DFT results

- atomic O adsorbed on Ru/Si-terminated CsCl-type RuSi(110): rev-vdW-DF2 net Bader charge on the adsorbate -1.30 e, work function change on adsorption (one adsorbate per 0.97 nm²) 0.10 eV, highest harmonic wavenumber of the adsorbate 631 cm-1
- aqueous [Zn(CHO2)(H2O)5]⁺, octahedral, singlet, ligand bound by 1 carboxyl O; ligand, in any protonation state: formate: ωB97M-V/SMD//B3LYP-D4 with no outer waters HOMO energy -10.442 eV, LUMO energy (may be a diffuse state) 0.414 eV, continuum solvation energy -354.2 kJ/mol, dipole moment (about the center of mass) 13.80 D
- beta-silicon nitride, nearest-neighbor O_i–Si_N pair, charge 0, spin 1/2, on the N site with 3 Si at a mean 1.74 Å, about C1 symmetry, nucleus: Si with 3 N at 1.75 to 1.78 Å and 1 Si at 2.27 Å, 2.27 Å from the atom with the most spin: HSE06 (remark: this charge is never the stable one) net spin on the atom (in its Voronoi cell) 0.006 electrons, net s spin on the atom (in its PAW sphere) -0.004 electrons, net p spin on the atom (in its PAW sphere) -0.004 electrons, net d spin on the atom (in its PAW sphere) 0.004 electrons
- bare α-quartz SiO2(0001), closed by siloxane bridges, band of the rock of CH3 bonded to C (mixed with the rock of CH2 bonded to C and N; the 4th highest in wavenumber of 4 such; 2 modes per cell) at the reacting site after the step Hf(NEtMe)4 → Hf(NEtMe)3* + NEtMe*, 1.4 nm² cell: r2SCAN+rVV10 (remark: such values missed their lab check in r2SCAN+rVV10; the product may have lower forms) harmonic wavenumber (intensity-weighted mean) 795 cm-1, harmonic wavenumber with D in place of H 588 cm-1
- zinc-blende InP (F-43m), Ba on In's site: DD-RSH-CAM (remark: a charge may not be stable; this method missed its lab check on levels) zero phonon line (electron capture at charge 0) 0.76 eV, relaxation energy (electron capture at charge 0) 0.37 eV, mean phonon energy (electron capture at charge 0) 22 meV, lower bound on the Huang Rhys factor (electron capture at charge 0) 16.7, classical barrier to nonradiative capture (electron capture at charge 0) 0.10 eV, emission peak if radiative (electron capture at charge 0) 0.39 eV
- elementary step MoO(NH2)(OH)* → MoO(NH)(OH)* + H* on β-Mo2N(001) (Mo/N termination): rev-vdW-DF2 (remark: the program warned about an electronic state) N-H distance in the transition state (breaking bond) 1.41 Å, magnitude of the transition state's imaginary frequency (rigid slab) 1304 cm-1, net Bader charge on the adsorbate in the transition state -1.00 e, zero-point correction to the forward barrier -0.20 eV
- solid Ga(C5H7O3)3 (C5H7O3 has SMILES COC(=O)C=C(C)[O-]), molecular crystal, space group P-1, 2 formula units per primitive cell, hypothetical packing copied from the Al analogue: r2SCAN+rVV10//rev-vdW-DF2 (remark: the same calculation in rev-vdW-DF2 missed its lab check on differences between like compounds) static sublimation energy (no vibrations) 151.2 kJ/mol, sublimation enthalpy at 298 K (estimated as the static energy minus 2RT) 146.2 kJ/mol
- a free-standing (011) film of 12 cation layers cut from polar orthorhombic (Pca21) HfO2, polar axis c, bare: r2SCAN+rVV10 (remark: not checked against measurements; it may have no barrier to the lower form; only metastable) mean cation Bader charge in cation layer 1 (counted from the polarization's positive face) 2.57 e, mean cation Bader charge in cation layer 2 (counted from the polarization's positive face) 2.63 e, mean cation Bader charge in cation layer 3 (counted from the polarization's positive face) 2.63 e, mean cation Bader charge in cation layer 4 (counted from the polarization's positive face) 2.67 e, mean cation Bader charge in cation layer 5 (counted from the polarization's positive face) 2.65 e, mean cation Bader charge in cation layer 6 (counted from the polarization's positive face) 2.66 e